Calculated properties

| Formula | Space group | System | Method | Remark | Result |
|---|---|---|---|---|---|
| amorphous Ga2O3 | - | O atom (bonded to 3 Ga at 1.86 to 1.88 Å), defect-free, quenched sample 3 | r2SCAN with semicore states | such values missed their lab check; a learned potential made the glass | quadrupole coupling C_Q of ¹⁷O 6.47 MHz |
| gaseous TaCl4(OSiH3) | - | name: tetrachloro(siloxo)tantalum | r2SCAN-D4//ωB97X-D3(BJ) | not checked against measurements | vertical ionization energy 10.20 eV; adiabatic ionization energy 9.65 eV; vertical electron affinity 1.75 eV; adiabatic electron affinity 2.07 eV; anion vertical detachment energy 2.42 eV |
| step in which adsorbed AlH(CH3)2F and adsorbed IrF5 react to give adsorbed Ir(CH3)F5 and adsorbed AlH(CH3)F on Al/Ir-terminated IrAl(110) | - | - | RPBE//rev-vdW-DF2 | a bond is so stretched that an adsorbate may be little more than its pieces; the barrier may be far too high, as the path may not begin at the reactant's lowest pose; only an estimate, as no saddle converged | activation barrier from the separately adsorbed reactants 2.37 eV |
| Ga-Zn-O in the amorphous phase (Ga:Zn at. ratio 1:2) | - | O atom (bonded to 4 Zn; 2.88 Å from the defect) at an O vacancy holding one H (charge -1; as H on metal; the missing O was bonded to 4 Zn; nearest metals Zn at 1.6 Å, Zn at 1.8 Å, Zn at 1.9 Å, Zn at 2.1 Å and Zn at 2.9 Å) | r2SCAN | not checked against measurements; a learned potential made the glass; it may ionize in a larger cell; metals trap two of the electrons, and in HSE06 such forms are almost never as stable as charge +1; without the cell's charged background, about 0.2 eV higher per unit of positive charge; with the core hole its sign may differ | initial-state O 1s binding-energy shift (relative to its element's mean in the defect-free film) 0.02 eV; initial-state O 1s binding-energy shift (relative to the same atom without the defect) 0.16 eV |
| bare (110) face of molybdenum | - | reaction BuPO3H2 → O2P(OH)Bu* + H* (by O-H scission; BuPO3H2 = butylphosphonic acid), surface cell area 1.12 nm², p = 10 Pa | transition-state theory on rev-vdW-DF2//r2SCAN+rVV10 | this method missed its lab check on sticking probabilities | Arrhenius activation energy of the reaction from the adsorbed state (250 °C) 0.01 eV; log10 of the rate constant of the reaction from the adsorbed state in s⁻¹ (250 °C) 12.7; log10 of the reverse rate constant in s⁻¹ (250 °C) -3.5; log10 of the reaction probability per collision (250 °C) 0.0 |
| Mn at the grain boundary of a Σ7 (321)[-111] symmetric tilt bicrystal of fcc Ir | - | sitting substitutionally on Ir positions, solute excess counted as 3.62 solute atoms per nm² | PBEsol + Landauer transport | the same calculation in r2SCAN missed its lab check on pure metals' clean boundaries; what a magnetic solute adds depends strongly on the functional; may not be converged | specific resistance added to the clean boundary's 0.114 fΩ m²; specific resistance 0.838 fΩ m²; mean electron reflection probability 62.8 %; Landauer conductance per area 0.7500 ×10¹⁵ S/m² |
| gas-phase reaction AlEt3(NCMe) → AlEt3 + MeCN | - | NCMe: acetonitrile | ωB97M-V//PBE0-D3(BJ) | this method missed its lab check | bond dissociation enthalpy at 298 K 73.0 kJ/mol; Gibbs energy of reaction at 298 K and 1 bar 31 kJ/mol; Gibbs energy of reaction at 500 K and 1 bar 0.0 kJ/mol; Gibbs energy of reaction at 700 K and 1 bar -31 kJ/mol |
| perovskite SrTiO3:La,Al (1 La_Sr + 1 Al_Ti per 4 f.u.) | - | 0 K clamped monodomain response, lowest-energy atomic arrangement found, zero-stress geometry in P2, axes a_pc ≤ b_pc ≤ c_pc | r2SCAN+rVV10 with PBEsol's Born charges and ε∞ | this method missed its lab check; a very soft mode makes the permittivity uncertain along one axis; functionals disagree on whether it's polar; omits the quantum motion that keeps real SrTiO3 non-polar | mean static permittivity 128; static permittivity along a 228; static permittivity along b 92.3; static permittivity along c 62.6 |
| monoclinic zirconium oxide | P2_1/c, no. 14 | germanium substitutional on zirconium, total spin moment of 1 μB in the +1 charge state and 0 μB in the 0 charge state | DD-r2SCAN | such values missed their lab check | effective phonon energy (charge +1, along the +1/0 configuration coordinate) 35 meV; relaxation energy (charge 0, from the geometry of charge +1) 1.30 eV; Huang Rhys factor (charge 0, from the geometry of charge +1) 30; effective phonon energy (charge 0, along the +1/0 configuration coordinate) 39 meV; emission width at 0 K (electron capture at charge +1) 0.59 eV |
| amorphous mixed oxide of indium, gallium and zinc in the atomic proportions 4:2:3 | - | Zn atom (bonded to 4 O; 3.99 Å from the defect) at an O vacancy holding one H (charge -1; as H on metal; the missing O was bonded to 2 In and 2 Ga; nearest metals In at 1.5 Å, Zn at 1.7 Å, In at 2.3 Å, Ga at 2.8 Å and Ga at 3.7 Å) | LAK on r2SCAN geometries | such values missed their lab check; a learned potential made the glass; metals trap two of the electrons, and in HSE06 such forms are almost never as stable as charge +1 | quadrupole coupling C_Q of ⁶⁷Zn 24.9 MHz |
| the gas-phase dissociative electron attachment e⁻ + CH2=NH → HCNH + H⁻ | - | parent molecule: methanimine | PBE0-D3(BJ)//ωB97X-D3(BJ) | not checked against measurements | thermochemical threshold energy at 0 K 3.34 eV |
| H segregated at the Σ5 (310)[001] symmetric tilt grain boundary in fcc Rh | - | one impurity atom per 0.91 nm² | r2SCAN | not checked against measurements | free-surface segregation energy from an interstitial site in bulk Rh (negative if bound) (solute at its most stable site on either fracture surface) -0.91 eV |
| Cl on S's site with added H near the interface of amorphous HfO2 on monolayer MoS2 | - | interface 1, 1.3 Å deep in the monolayer MoS2 | HISS | one site in one model; not checked against measurements | passivation reaction energy (negative if exothermic) exchanging atoms with H2 molecules (Fermi level at mid-gap of monolayer MoS2) -1.57 eV |
| gaseous Hf(NMe2)3(OH) | - | - | PBE0-D3(BJ) | - | Hf-N distance (centre to ligand) 2.029 Å; Hf-O distance (centre to ligand) 1.945 Å; intrinsic atomic orbital charge on the central Hf 1.44 e; Bader charge on the central Hf 2.51 e |
| CH2CNH on Ni-terminated delta-Ni2Si(100) (axes b < a < c) | - | - | optB88-vdW//rev-vdW-DF2 | the same calculation in rev-vdW-DF2 missed its lab check | adsorption energy (negative if bound) -1.96 eV; formation energy (against CH4(g), NH3(g) and H2(g)) 2.27 eV |
| non-crystalline InGaZnO4 formed by cooling at 270 kelvin per picosecond | - | O atom (bonded to 2 Ga and 1 Zn; 3.08 Å from the defect) at an O vacancy holding two H (charge 0; as two H on metals; the missing O was bonded to 3 Zn; nearest metals Zn at 1.6 Å, Zn at 2.1 Å, Zn at 2.3 Å, Zn at 3.1 Å and In at 3.7 Å) | LAK on r2SCAN geometries | such values missed their lab check; a learned potential made the glass | quadrupole coupling C_Q of ¹⁷O 4.08 MHz |
| Heusler LiAg2In | - | at the r2SCAN equilibrium geometry | r2SCAN | - | mean Fermi velocity 13.4 ×10⁵ m/s |
| gas-phase HOCO⁺ production via e⁻ + CO(OH)2 → HOCO⁺ + OH + 2e⁻ | - | parent molecule: carbonic acid | B2GP-PLYP-D3(BJ)//ωB97X-D3(BJ) | this method's mean absolute error is over its lab check's limit | thermochemical threshold energy at 0 K 12.68 eV |
| hydroxylated α-Al2O3(0001) (15.3 bridging OH/nm²) | - | ordered monolayer of the aminosilane C14H16F17NSi (O-H* + R-SiMe2(NMe2) → O-SiMe2R* + HNMe2, R = 1H,1H,2H,2H-perfluorodecyl), 2-molecule cell, 3.41 molecules/nm² | rev-vdW-DF2 | - | number of gauche bonds in the tails 0 per cell; mean number of bonds to the surface 1 per molecule; mean bond length from the molecule's Si to the surface's O 1.68 Å |
| heavily doped GaAs (F-43m) with 3.7% substitution of Ga by Zn ([Zn] = 8.1×10²⁰ cm⁻³) | - | neutral dopants in a periodic supercell, undoped r2SCAN lattice parameters, without SOC | r2SCAN | the same calculation in HSE06 missed its lab check | calculated change in the band gap (undoped host with as many holes in jellium) 0.007 eV; rise of the absorption edge (undoped host with as many holes in jellium) 0.477 eV; optical effective mass (undoped host with as many holes in jellium) 0.415 m_e; unscreened plasma energy (undoped host with as many holes in jellium) 1.64 eV |
| gaseous TaI3 | - | name: tantalum triiodide | ωB97X-D3(BJ) | a ground state's spin is unsure | shortest Ta-I distance (center to ligand) 2.587 Å; longest Ta-I distance (center to ligand) 2.606 Å; smallest I-Ta-I angle 112 degrees; largest I-Ta-I angle 124 degrees |
| protolytic elimination of HF from IrF6 + CH3OH to form Ir(CH3O)F5 in the gas phase | - | - | ωB97X-D3(BJ) | - | Ir-O distance (new bond in the first product) 1.85 Å; Ir-O Mayer bond order (new bond in the first product) 1.13; Hirshfeld charge on the Ir in the first product 0.81 e; H-F distance (new bond in the second product) 0.93 Å; H-F Mayer bond order (new bond in the second product) 0.97 |
| gas-phase dissociative electron attachment e⁻ + GeMeF3 → GeF3 + CH3⁻ | - | - | ωB97M-V//ωB97X-D3(BJ) | not checked against measurements | thermochemical threshold energy at 0 K 3.60 eV |
| 4H-silicon carbide | - | cadmium substitutional on carbon, site 2b, first coordination shell 4 × Si, average site–Si distance 1.88 Å | HSE06 | - | distance from the Cd atom to its nearest neighbour, Si (charge +1) 2.26 Å; displacement of the Cd atom from the lattice site (charge +1) 0.11 Å; distance from the Cd atom to its nearest neighbour, Si (charge 0) 2.26 Å; displacement of the Cd atom from the lattice site (charge 0) 0.08 Å; distance from the Cd atom to its nearest neighbour, Si (charge -1) 2.25 Å; displacement of the Cd atom from the lattice site (charge -1) 0.06 Å |